First-principles data

Within ωB97M-V/SMD//B3LYP-D4, the aqueous cleavage of the Si-O bond of Si-OH at a bridgehead of the cage Si(OSiH2O)3SiH (a cluster model of SiO2) by water (associative pathway in pure water, 3 extra explicit H2O) (remark: this method missed its lab check; the change with temperature is unreliable) is found to have a Gibbs energy barrier at 80 °C (largest rise from the reactants or any minimum reached first) of 97.2 kJ/mol, a log10 of the Eyring rate per bond in s⁻¹ (80 °C, in pure water) of -1.5, a Gibbs energy barrier at 160 °C (largest rise from the reactants or any minimum reached first) of 113.7 kJ/mol and a log10 of the Eyring rate per bond in s⁻¹ (160 °C, in pure water) of -0.8.

the Al2O3/Ge(001) interface with Sb substituting the Ge of a dangling bond backed by two Ge and one O (0.8 Å beneath the top (001) surface of Ge in contact with Al2O3, interface 1) was studied in HSE (remark: one site in one model; this method missed its lab check), where its isotropic Sb-121 hyperfine coupling of the atom with the most spin (charge state -1) equals -187.7 MHz.

Within PBEsol + dilute-defect thermodynamics with r2SCAN vibrations, the W vacancy in WSi2 [No. 139] (remark: the same calculation in r2SCAN missed its lab check on diffusion in compounds; may not be converged with the cell's size) is found to have a log10 of the equilibrium concentration per lattice site at 400 °C (stoichiometric crystal) of -14.7, a log10 of the equilibrium concentration per lattice site at 400 °C (0.2 at.% excess Si) of -2.5 and a log10 of the equilibrium concentration per lattice site at 400 °C (0.2 at.% excess W) of -34.3.

Within RPBE//r2SCAN+rVV10, the etch step Cl(g) → Cl (on its neighbour Si), with none of the surface's bonds parted (the first reaction of Cl• near the Ge-Si back bond of (*Si)2(*SiCl)GeCl) on Si0.5Ge0.5(100)-2×1 capped with one Cl per dimer atom (near the site: one Si atom starts bonded to Si at 2.35, Ge at 2.38, Ge at 2.40, Ge at 2.40 Å, 1.22 nm² cell) (remark: not checked against measurements; its electronic state is in doubt; one random arrangement of the alloy; without the halogen atom's spin-orbit coupling) is found to have a reaction energy (from the separated reactants to the product) of -1.22 eV.

Within r2SCAN-D4/SMD//B3LYP-D4, the aqueous oxidation of the In-As bond of In(OH)2(H2O)-AsH2 (a cluster model of InAs) by H2O2 (3 further explicit waters, etchant at 1 mol/L, multistep oxidation) (remark: this method missed its lab check; the metal has fewer neighbors than in many solids, so may react far more easily than its film; the metal may hold too few waters; ωB97M-V's barriers on metals are below measured ones) is found to have a log10 of the Eyring rate per bond in s⁻¹ (25 °C, 1 mol/L of etchant) of 0.5.

Within r²SCAN, a Ru-on-Al substitution in AuAl2 [No. 225] is found to have a Bader charge of Ru of -0.17 e, a magnetic moment of Ru of 0.36 μB, a relaxation volume of -0.8 Å³, a shortest Ru-Au distance of 2.66 Å and a shortest Ru-Al distance of 2.95 Å.

interstitial H near the interface of non-crystalline SiO2 on β-Ga2O3(010) (3.4 Å from interface 1 in a-SiO2, bonded to 1 O for q = +1 and to 1 Si for q = -1) was studied in HSE (remark: one site in one model; its depth differs with its charge), where its net spin moment (charge state -1) equals 0.00 μB, its length of the H atom's shortest bond, to Si (charge state -1) equals 1.487 Å and its intrinsic atomic orbital (IAO) charge of the H atom (charge state -1) equals -0.17 e.

perovskite BaTiO3 with 6 Ba replaced by La and 6 Ti by Al in a supercell of 8 formula units (one quasi-random cell, stress-free, space group Ama2, pseudocubic axes a ≤ b ≤ c) was studied in DFT-LDA (remark: the same calculation in PBEsol on the r2SCAN+rVV10 structure missed its lab check), where its optical permittivity along a equals 5.14, its optical permittivity along b equals 5.10 and its optical permittivity along c equals 5.10.

Within LC-ωPBE-D3(BJ)/SMD//B3LYP-D4, the aqueous oxidation of the Ge-Ge bond of GeH(GeH3)2-GeH3 (a cluster model of germanium) by H2SO5 (3 further explicit waters, etchant at 1 mol/L, its parts already together, one-step oxidation) (remark: this method missed its lab check; B3LYP-D4 and ωB97M-V disagree, so the saddle may be misplaced; ωB97M-V's barriers for Ge and SiGe are far above those from measured etch rates) is found to have a Gibbs energy barrier at 25 °C (largest rise from the reactants or any minimum reached first) of 165.1 kJ/mol and a log10 of the Eyring rate per bond in s⁻¹ (25 °C, 1 mol/L of preassociated etchant) of -16.1.

Within HSE06 ΔSCF on r2SCAN+rVV10 geometries, a surface Hf atom (bonded to 4 O, and to N of the adsorbate; 1.0 Å below the adsorbate-free surface's top heavy atom) beside reacted SiH(NMe2)3 (split into C4H13N2Si (on Hf and O) and C2H6N (on Hf)) on bare m-HfO2(001) surface (surface coverage 0.95 nm⁻²) (remark: its lab check passed, but had no case like this; the surface is metastable, as it has a lower form; other products may be lower; less sure for a transition metal in a compound) is found to have a core-level Hf 4f7/2 binding-energy shift (relative to the substrate's own line) of -0.22 eV.

Rh on Ga's site in zinc-blende GaAs [F-43m] (in its lowest form at each charge) was studied in HSE, where its lowest principal value of the elastic dipole (positive if it expands the crystal) (charge +1, Fermi level at the valence band top) equals -3.9 eV, its middle principal value of the elastic dipole (positive if it expands the crystal) (charge +1, Fermi level at the valence band top) equals -3.2 eV and its highest principal value of the elastic dipole (positive if it expands the crystal) (charge +1, Fermi level at the valence band top) equals 3.1 eV.

Within harmonic transition-state theory on r2SCAN+rVV10//rev-vdW-DF2, the reaction Rh(EtCp)(cod)* → Rh(EtCp)* + cod* on Rh(111) precovered with 10.2 H per nm² (1.57 nm² cell, cod: 1,5-cyclooctadiene) (remark: the same calculation in rev-vdW-DF2 missed its lab check on clean surfaces' barriers; DFT didn't follow the whole path; the slab's lower magnetic state isn't used; may be too fast, as any rise to the separated fragments isn't counted) is found to have a log10 of the forward rate constant in s⁻¹ (200 °C) of -1.6, a log10 of the forward rate constant in s⁻¹ (300 °C) of 1.1 and a log10 of the forward rate constant in s⁻¹ (400 °C) of 2.9.